Simulation summary

Formula & Symmetry & observed & Theory & Result \\
\hline
scandium hafnium zirconium antimonide (Sc$_{2}$HfZrSb$_{2}$) & P$\bar{4}$m2, tetragonal & - & r²SCAN & energy above competing phases 17 meV/atom; states at Fermi level 0.86 per eV per atom \\
NbO$_{2}$Cl$_{2}$ & P$\bar{1}$, triclinic & - & r²SCAN+D4 & energy of formation -2.04 eV/atom \\
calcium carbodiimide & R$\bar{3}$m, rhombohedral & formation enthalpy = -83.8 kcal/mol (298 K) & rev-vdW-DF2 & energy of formation -0.99 eV/atom \\
KCs$_{2}$SbCl$_{6}$ & Fm$\bar{3}$m, cubic & - & DD-r²SCANH with spin-orbit coupling & excess of the least direct gap over the band gap by DD-r2SCANH 0.00 eV \\
La2Pt & Pnma & - & r²SCAN & net moment 0.00 μB/atom \\
NaGeTaO$_{5}$ & C2/c, monoclinic & - & r²SCAN & net moment 0.00 μB/atom \\
cesium silver chloride (CsAgCl$_{2}$) & R$\bar{3}$m, rhombohedral & - & r²SCAN & density 4.37 g/cm³; energy above competing phases 97 meV/atom; cohesive energy 2.91 eV/atom \\
Ba$_{2}$PoO$_{4}$ & I4/mmm, tetragonal & - & an independent-particle absorption spectrum (r²SCAN, shifted to r²SCAN+rVV10's gap) & computed height of the onset of absorption above the band gap 0.03 eV \\
Na2ThF6 & P321 & - & r²SCAN & electronic permittivity 2.31 \\
LiNbS2 & R3m & - & r²SCAN, of the electrons alone & refractive index 3.395 \\
tetragonal palladous oxide & - & linear thermal expansion coefficient = 6.7 10⁻⁶/K (tetragonal, along a, 293 to 1023 K) & PBEsol, quasi-harmonic to first order & mean linear thermal expansion from 300 to 1000 K by PBEsol 7.4 10⁻⁶/K; mean linear thermal expansion at 300 K by PBEsol 5.9 10⁻⁶/K; mean Grüneisen parameter at 300 K by PBEsol 1.13 \\
cesium dichloroiodate & R$\bar{3}$m, rhombohedral & density = 3.86 g/cm³ & r²SCAN+rVV10 & density 4.01 g/cm³; energy above competing phases -52 meV/atom; cohesive energy 2.60 eV/atom \\